Simulation summary

formula & system & method & remark & E$_{TS}$(covered) − E$_{TS}$(clean), both relative to the gas phase [eV] \\
\hline
reaction Rh(C2H4)2(Cp)* → Rh(C2H4)2* + (Cp)* on Rh(111) precovered with 7.6 CO per nm² & supercell area of 1.57 nm² & optB88-vdW//rev-vdW-DF2 & the same calculation in rev-vdW-DF2 missed its lab check on clean surfaces' barriers; the clean surface's value is doubtful; DFT didn't follow the whole path & -0.69 \\
elementary step (CH$_3$)$_3$CNH$_2$* → CH$_3$C(CH$_2$)(CH$_3$)NH$_2$* + H* on the Ru(0001) surface precovered by 3.1 Me-amd nm⁻² & 1.59 nm² cell, Me-amd: N,N'-dimethylacetamidinate & optB88-vdW//rev-vdW-DF2 & the same calculation in rev-vdW-DF2 missed its lab check on clean surfaces' barriers; it binds differently on the clean surface; the clean surface's cell may differ in width & 1.54 \\